Relaxed structures from a DFT study of Al on Y's site next to a vacancy of O in Y2O3 (Ia-3)

They can include metastable forms, forms that only their symmetry keeps from distorting, and reference structures, such as a clean host or a free molecule. Many lattices were held, and may come from another functional. Learned potentials proposed many of the starting structures, and made any amorphous part.

A supercell with the defect (1 Al, 47 O and 31 Y atoms, charge +2), relaxed in r2SCAN:
79
Lattice="0 10.6089 0 0 0 -10.6089 -10.6089 0 0" pbc="T T T"
Y -2.626 2.344 -10.604
Y -7.958 3.025 -10.595
Y -10.597 5.308 -10.603
Y -5.284 5.306 -10.572
Y -2.634 7.635 -10.599
Y -8.009 8.267 -10.584
Y -5.21 0.103 -10.471
O -9.091 6.701 -9.578
O -1.508 9.253 -9.599
O -6.777 1.393 -9.523
O -3.816 3.929 -9.543
O -6.379 9.12 -9.36
O -1.043 1.49 -9.236
O -9.566 3.848 -9.201
O -4.237 6.812 -9.241
O -9.253 9.55 -9.174
O -3.923 1.066 -9.078
O -6.659 4.288 -9.085
O -1.377 6.364 -9.123
Y -0.014 7.957 -8.305
Y -5.322 2.682 -8.239
Y -7.653 0.004 -7.966
Y -2.307 10.597 -7.955
Y -8.303 5.291 -7.936
Y -2.975 5.3 -7.945
Y -0.012 2.659 -7.619
Y -5.305 7.934 -7.64
O -9.264 1.03 -6.782
O -1.375 4.25 -6.781
O -6.67 6.326 -6.8
O -3.954 9.55 -6.8
O -4.238 3.787 -6.659
O -9.564 6.79 -6.694
O -1.057 9.101 -6.694
O -6.389 1.478 -6.591
O -6.818 9.203 -6.431
O -1.519 1.363 -6.341
O -9.098 3.885 -6.308
O -3.824 6.658 -6.344
Y -8.013 2.255 -5.276
Y -2.665 2.962 -5.277
Y -5.308 5.244 -5.321
Y -10.597 5.289 -5.304
Y -7.936 7.592 -5.339
Y -2.65 8.267 -5.322
Y -5.364 10.518 -5.275
Y -0.066 10.588 -5.336
O -9.061 9.286 -4.329
O -3.925 1.345 -4.231
O -6.813 3.811 -4.217
O -1.448 6.686 -4.244
O -6.319 6.736 -3.964
O -1.006 3.766 -3.934
O -4.233 9.064 -3.941
O -9.518 1.282 -3.791
O -3.928 4.224 -3.76
O -9.203 6.379 -3.828
O -1.372 9.548 -3.796
O -6.89 0.593 -3.542
Al -8.518 10.526 -3.098
Y -10.557 7.973 -3.031
Y -5.336 2.626 -2.939
Y -7.604 5.307 -2.657
Y -2.247 5.27 -2.67
Y -3.028 10.597 -2.65
Y -5.141 7.764 -2.404
Y -10.569 2.631 -2.262
O -9.03 9.435 -1.683
O -1.405 1.034 -1.503
O -9.213 4.319 -1.494
O -3.844 6.306 -1.501
O -6.328 3.87 -1.362
O -0.939 6.905 -1.359
O -4.268 1.493 -1.335
O -6.733 6.833 -1.108
O -4.001 9.217 -1.07
O -1.465 3.94 -1.037
O -9.218 1.53 -0.885
Y -10.569 0.084 -0.034

A supercell with the defect (1 Al, 47 O and 31 Y atoms, charge +2), relaxed in HSE06:
79
Lattice="0 10.6089 0 0 0 -10.6089 -10.6089 0 0" pbc="T T T"
Y -2.623 2.344 -10.603
Y -7.959 3.034 -10.588
Y -10.593 5.311 -10.606
Y -5.283 5.306 -10.569
Y -2.632 7.629 -10.594
Y -8.007 8.274 -10.578
Y -5.198 0.105 -10.463
O -9.092 6.708 -9.581
O -1.51 9.248 -9.587
O -6.765 1.392 -9.526
O -3.819 3.93 -9.544
O -6.378 9.128 -9.357
O -1.052 1.491 -9.229
O -9.564 3.862 -9.195
O -4.236 6.808 -9.239
O -9.251 9.548 -9.176
O -3.918 1.068 -9.075
O -6.659 4.287 -9.084
O -1.376 6.365 -9.126
Y -0.013 7.957 -8.306
Y -5.32 2.683 -8.243
Y -7.645 0.004 -7.967
Y -8.305 5.293 -7.937
Y -2.976 5.299 -7.945
Y -2.304 10.597 -7.95
Y -0.01 2.66 -7.617
Y -5.302 7.932 -7.635
O -9.261 1.032 -6.781
O -1.376 4.246 -6.779
O -6.67 6.328 -6.797
O -3.95 9.545 -6.797
O -4.238 3.789 -6.66
O -9.56 6.783 -6.695
O -1.055 9.104 -6.691
O -6.388 1.473 -6.598
O -6.813 9.2 -6.43
O -1.514 1.363 -6.337
O -9.099 3.882 -6.312
O -3.826 6.657 -6.346
Y -8.009 2.25 -5.282
Y -2.664 2.964 -5.279
Y -5.307 5.243 -5.324
Y -10.596 5.283 -5.305
Y -7.935 7.584 -5.342
Y -2.65 8.268 -5.323
Y -5.363 10.516 -5.276
Y -0.068 10.589 -5.336
O -9.075 9.272 -4.336
O -3.931 1.346 -4.226
O -6.807 3.799 -4.216
O -1.443 6.683 -4.245
O -6.322 6.725 -3.961
O -1.014 3.768 -3.932
O -4.233 9.06 -3.941
O -9.517 1.281 -3.785
O -3.926 4.226 -3.763
O -9.203 6.375 -3.833
O -1.375 9.546 -3.8
O -6.895 0.579 -3.568
Al -8.516 10.51 -3.119
Y -10.566 7.963 -3.043
Y -5.325 2.637 -2.939
Y -7.601 5.304 -2.657
Y -2.243 5.267 -2.67
Y -3.032 10.596 -2.649
Y -5.134 7.755 -2.403
Y -10.57 2.63 -2.251
O -9.012 9.447 -1.683
O -1.41 1.034 -1.496
O -9.21 4.32 -1.492
O -3.839 6.308 -1.499
O -6.33 3.876 -1.362
O -0.944 6.904 -1.363
O -4.265 1.491 -1.333
O -6.727 6.843 -1.109
O -4.005 9.217 -1.074
O -1.46 3.941 -1.038
O -9.257 1.564 -0.833
Y -10.575 0.093 -0.022

A supercell with the defect (1 Al, 47 O and 31 Y atoms, charge +2), relaxed in PBEsol:
79
Lattice="0 10.6089 0 0 0 -10.6089 -10.6089 0 0" pbc="T T T"
Y -2.623 2.339 -10.604
Y -7.96 3.029 -10.596
Y -10.597 5.308 -10.606
Y -5.287 5.302 -10.569
Y -2.633 7.626 -10.594
Y -8.009 8.269 -10.576
Y -5.198 0.104 -10.461
O -9.101 6.704 -9.577
O -1.502 9.247 -9.59
O -6.764 1.393 -9.52
O -3.824 3.927 -9.54
O -6.38 9.125 -9.356
O -1.044 1.485 -9.233
O -9.563 3.853 -9.202
O -4.235 6.802 -9.238
O -9.25 9.546 -9.171
O -3.914 1.07 -9.08
O -6.663 4.285 -9.089
O -1.38 6.365 -9.129
Y -0.015 7.957 -8.308
Y -5.322 2.685 -8.245
Y -7.643 0.003 -7.964
Y -2.299 10.596 -7.952
Y -8.31 5.291 -7.936
Y -2.981 5.3 -7.944
Y -0.01 2.659 -7.612
Y -5.303 7.932 -7.632
O -9.259 1.034 -6.78
O -1.378 4.246 -6.776
O -6.673 6.328 -6.795
O -3.949 9.547 -6.793
O -4.236 3.795 -6.66
O -9.561 6.782 -6.696
O -1.059 9.107 -6.694
O -6.388 1.474 -6.596
O -6.807 9.201 -6.431
O -1.51 1.366 -6.344
O -9.105 3.883 -6.315
O -3.831 6.661 -6.347
Y -8.008 2.251 -5.28
Y -2.663 2.969 -5.279
Y -5.31 5.247 -5.322
Y -10.598 5.288 -5.305
Y -7.937 7.586 -5.34
Y -2.653 8.275 -5.321
Y -5.362 10.521 -5.275
Y -0.066 10.589 -5.338
O -9.076 9.278 -4.33
O -3.925 1.347 -4.225
O -6.804 3.813 -4.216
O -1.444 6.688 -4.244
O -6.325 6.731 -3.962
O -1.015 3.779 -3.931
O -4.233 9.068 -3.937
O -9.53 1.297 -3.803
O -3.926 4.224 -3.767
O -9.204 6.378 -3.835
O -1.377 9.546 -3.805
O -6.896 0.618 -3.579
Al -8.525 10.533 -3.097
Y -10.567 7.964 -3.041
Y -5.327 2.636 -2.945
Y -7.6 5.305 -2.657
Y -2.242 5.27 -2.67
Y -3.034 10.595 -2.647
Y -5.134 7.752 -2.398
Y -10.574 2.634 -2.255
O -9.029 9.43 -1.671
O -1.406 1.035 -1.491
O -9.212 4.316 -1.487
O -3.845 6.302 -1.494
O -6.333 3.871 -1.363
O -0.954 6.89 -1.367
O -4.263 1.487 -1.333
O -6.729 6.83 -1.11
O -4.003 9.213 -1.073
O -1.46 3.937 -1.039
O -9.228 1.536 -0.882
Y -10.571 0.089 -0.024

A supercell with the defect (1 Al, 47 O and 31 Y atoms, charge +2), relaxed in RPBE:
79
Lattice="0 10.6089 0 0 0 -10.6089 -10.6089 0 0" pbc="T T T"
Y -5.296 5.299 -10.579
Y -8.015 8.245 -10.566
Y -5.21 0.1 -10.483
O -3.815 3.927 -9.555
O -9.099 6.675 -9.577
O -1.486 9.265 -9.645
O -6.802 1.376 -9.548
O -6.367 9.113 -9.367
O -0.997 1.487 -9.27
O -9.558 3.782 -9.252
O -4.252 6.816 -9.249
O -9.253 9.558 -9.152
O -3.92 1.058 -9.08
O -6.678 4.263 -9.114
O -1.382 6.357 -9.122
Y -0.015 7.95 -8.306
Y -5.328 2.678 -8.248
Y -7.646 0.002 -7.962
Y -2.295 10.595 -7.954
Y -8.299 5.279 -7.942
Y -2.987 5.304 -7.947
Y -0.01 2.652 -7.619
Y -5.31 7.939 -7.636
O -9.257 1.026 -6.807
O -1.379 4.256 -6.8
O -6.685 6.331 -6.811
O -3.962 9.574 -6.801
O -4.258 3.787 -6.668
O -9.567 6.812 -6.686
O -1.055 9.091 -6.702
O -6.378 1.486 -6.591
O -6.827 9.214 -6.42
O -1.518 1.357 -6.347
O -9.101 3.896 -6.325
O -3.827 6.667 -6.343
Y -8.017 2.267 -5.282
Y -2.678 2.96 -5.29
Y -5.322 5.255 -5.321
Y -0.001 5.311 -5.315
Y -7.96 7.64 -5.306
Y -2.653 8.279 -5.318
Y -5.382 10.525 -5.256
Y -0.024 10.576 -5.322
O -1.467 6.691 -4.256
O -3.919 1.342 -4.238
O -6.829 3.837 -4.229
O -9.031 9.361 -4.216
O -6.337 6.76 -3.966
O -9.575 1.38 -3.877
O -1.021 3.774 -3.949
O -4.251 9.068 -3.935
O -3.942 4.23 -3.769
O -9.221 6.382 -3.815
O -1.374 9.561 -3.791
O -6.892 0.7 -3.452
Y -10.542 8.003 -3.002
Y -5.365 2.607 -2.946
Al -8.579 0.146 -2.843
Y -7.62 5.308 -2.668
Y -2.268 5.285 -2.687
Y -3.024 10.6 -2.654
Y -5.166 7.776 -2.395
Y -10.599 2.655 -2.322
O -9.133 9.339 -1.585
O -1.368 1.034 -1.512
O -9.232 4.274 -1.51
O -3.867 6.31 -1.514
O -6.345 3.853 -1.364
O -0.954 6.896 -1.357
O -8.993 1.33 -1.252
O -4.256 1.505 -1.335
O -1.482 3.942 -1.051
O -6.754 6.818 -1.108
O -3.999 9.223 -1.07
Y -10.552 0.043 -0.054
Y -2.618 2.342 -0.001
Y -7.953 2.97 -0.045
Y -10.608 5.294 -0.003
Y -2.638 7.631 0
